Calculated properties

amorphous InGaZnO4 with a low mass density of 5.53 g cm⁻³, In atom (bonded to 5 O; 3.95 Å from the defect) at interstitial H (charge +1; as a hydroxyl; nearest metals Ga at 2.3 Å, Ga at 2.3 Å, Zn at 2.5 Å, In at 2.9 Å and In at 3.0 Å) | LAK on r2SCAN geometries (remark: such values missed their lab check, which had only other elements; a learned potential made the glass; includes a lasting rearrangement of the glass) | indium-115 quadrupolar coupling C_Q: 134 MHz
amorphous In2O3, In atom (bonded to 6 O at 2.11 to 2.31 Å) (the highest in coupling of 3 such), quenched, defect-free, sample ID 3 | HSE06 on r2SCAN geometries (remark: such values missed their lab check, which had only other elements; a learned potential made the glass) | indium-115 quadrupolar coupling C_Q: 213 MHz
amorphous InGaZnO_x (In/Ga/Zn molar ratio 4/1/1), In atom (neighbours O at 2.06, 2.12, 2.15, 2.17 and 2.23 Å; nearest metal In at 3.16 Å; 3.5 Å from the defect) at interstitial H (charge +1; as a hydroxyl; nearest metals In at 2.6 Å, In at 2.6 Å, In at 2.7 Å, In at 3.2 Å and In at 3.5 Å) | r²SCAN (remark: such values missed their lab check, which had only other elements; a learned potential made the glass; the structure isn't a minimum in HSE06) | indium-115 quadrupolar coupling C_Q: 313 MHz | EFG tensor asymmetry: 0.39
amorphous In-Ga-Zn oxide (In:Ga:Zn = 10:1:1), In atom (neighbours O at 2.15, 2.17, 2.18, 2.18, 2.22 and 2.22 Å; nearest metal In at 3.14 Å; 2.91 Å from the defect) at interstitial H (charge +1; as a hydroxyl; nearest metals In at 2.5 Å, In at 2.6 Å, In at 2.8 Å, In at 2.9 Å and In at 2.9 Å) | HSE06 on r2SCAN geometries (remark: such values missed their lab check, which had only other elements; a learned potential made the glass; the structure isn't a minimum in HSE06; includes a lasting rearrangement of the glass; the sign means little, as η is near 1) | indium-115 quadrupolar coupling C_Q: 85 MHz | EFG tensor asymmetry: 0.96
amorphous InGaZnO_x (In/Ga/Zn molar ratio 1/2/1), In atom (bonded to 5 O at 2.04 to 2.24 Å), quenched, defect-free, sample ID 1 | r²SCAN (remark: such values missed their lab check, which had only other elements; a learned potential made the glass) | indium-115 quadrupolar coupling C_Q: -372 MHz | EFG tensor asymmetry: 0.42
amorphous In-Ga-Zn oxide (In:Ga:Zn = 2:1:2), In atom (bonded to 5 O; 3.57 Å from the defect) at an O vacancy holding one H (charge +1; as H on metal; the missing O was bonded to 3 In and 1 Ga; nearest metals Ga at 1.9 Å, In at 2.2 Å, In at 2.4 Å, In at 2.5 Å and Ga at 3.4 Å) | r²SCAN (remark: such values missed their lab check, which had only other elements; a learned potential made the glass) | indium-115 quadrupolar coupling C_Q: -183 MHz | EFG tensor asymmetry: 0.74
amorphous InGaZnO_x (In/Ga/Zn molar ratio 3/1/2), In atom (bonded to 6 O at 2.11 to 2.35 Å), quenched, defect-free, sample ID 5 | r2SCAN with semicore states (remark: such values missed their lab check, which had only other elements; a learned potential made the glass) | indium-115 quadrupolar coupling C_Q: 196 MHz